Sc6PtP2Se3 (C2/m, #12) by DFT-r2SCAN => Re ε_r at 633 nm wavelength 4.0, ε_2 at 633 nm 6.5
CaAg2Ga2 (I4/mmm, #139) by DFT-r2SCAN => Re ε_r at 633 nm wavelength -11, ε_2 at 633 nm 12
ScNiSb2 (P4/nmm, #129) by DFT-r2SCAN => Re ε_r at 633 nm wavelength -5.0, ε_2 at 633 nm 22
LaMn2Si2 (I4/mmm, #139) by DFT-r2SCAN => Re ε_r at 633 nm wavelength 14, ε_2 at 633 nm 20
Sr4S3 (R-3m, #166) by r²SCAN+rVV10 => Re ε_r at 633 nm wavelength 3.4, ε_2 at 633 nm 1.4
SrHf2S4 (Cmcm, #63) by DFT-r2SCAN => Re ε_r at 633 nm wavelength 5.0, ε_2 at 633 nm 4.1
Cu2ZnSnSe3S (Cm, #8) by DFT-r2SCAN => Re ε_r at 633 nm wavelength 7.0, ε_2 at 633 nm 3.7
Pd6Ge2P (P-62m, #189) by DFT-r2SCAN => Re ε_r at 633 nm wavelength 1.4, ε_2 at 633 nm 30
Ca2AgIn5 (Cmcm) by DFT-r2SCAN => Re ε_r at 633 nm wavelength -10, ε_2 at 633 nm 29
Sc3IrIn2Al3 (P-62m, #189) by DFT-r2SCAN => Re ε_r at 633 nm wavelength 3.8, ε_2 at 633 nm 20
Sr2MgAg3Sn4 (P-4m2, #115) by DFT-r2SCAN => Re ε_r at 633 nm wavelength 2.0, ε_2 at 633 nm 9.8
CaAgTl (P-6m2) by DFT-r2SCAN => Re ε_r at 633 nm wavelength -11, ε_2 at 633 nm 15
V2Co3Ni3 (Pmmm) by DFT-r2SCAN => Re ε_r at 633 nm wavelength -6.6, ε_2 at 633 nm 49
Th6Sb3AsP2 (C2/m, #12) by r²SCAN+rVV10 => Re ε_r at 633 nm wavelength 4.8, ε_2 at 633 nm 6.3
LaNi3Ir2 (Cmmm, #65) by DFT-r2SCAN => Re ε_r at 633 nm wavelength -9.0, ε_2 at 633 nm 30
SrCu4P3 (P4/mmm, #123) by DFT-r2SCAN => Re ε_r at 633 nm wavelength 8.1, ε_2 at 633 nm 6.7
BaNi3Si2 (C2/m, #12) by DFT-r2SCAN => Re ε_r at 633 nm wavelength -4.9, ε_2 at 633 nm 12
ZrNbTe4 (C2/m, #12) by r²SCAN+rVV10 => Re ε_r at 633 nm wavelength 3.5, ε_2 at 633 nm 7.2
Sr2LaMg (P4mm, #99) by DFT-r2SCAN => Re ε_r at 633 nm wavelength -7.0, ε_2 at 633 nm 11
CaBi2Cu2O4Se2 (I4/mmm) by r²SCAN+rVV10 => Re ε_r at 633 nm wavelength 3.5, ε_2 at 633 nm 1.3
Y4SnGeC (Cmcm, #63) by DFT-r2SCAN => Re ε_r at 633 nm wavelength 8.1, ε_2 at 633 nm 18
Pd2Pt5Zn2 (C2/m) by DFT-r2SCAN => Re ε_r at 633 nm wavelength -16, ε_2 at 633 nm 25
CrNi (P4/mmm, #123) by DFT-r2SCAN => Re ε_r at 633 nm wavelength 16, ε_2 at 633 nm 34
Zr5W (Cm) by DFT-r2SCAN => Re ε_r at 633 nm wavelength -2.9, ε_2 at 633 nm 19
Sc2Mg5Al (Amm2, #38) by DFT-r2SCAN => Re ε_r at 633 nm wavelength -9.0, ε_2 at 633 nm 19
ScTaRu2 (P4/mmm, #123) by DFT-r2SCAN => Re ε_r at 633 nm wavelength 14, ε_2 at 633 nm 25
Pd4Au3Zn2 (C2/m) by DFT-r2SCAN => Re ε_r at 633 nm wavelength -7.0, ε_2 at 633 nm 16
Yb4Ni6Al23 (C2/m, #12) by DFT-r2SCAN => Re ε_r at 633 nm wavelength -0.72, ε_2 at 633 nm 26
RuNbO4 (I41md, #109) by DFT-r2SCAN => Re ε_r at 633 nm wavelength 11, ε_2 at 633 nm 4.8
Ba2BiPtO6 (Fm-3m, #225) by DFT-r2SCAN => Re ε_r at 633 nm wavelength 5.9, ε_2 at 633 nm 2.3
HfTaMnFe (F-43m) by DFT-r2SCAN => Re ε_r at 633 nm wavelength 17, ε_2 at 633 nm 25
DyFe2B2 (I4/mmm, #139) by DFT-r2SCAN => Re ε_r at 633 nm wavelength 4.3, ε_2 at 633 nm 17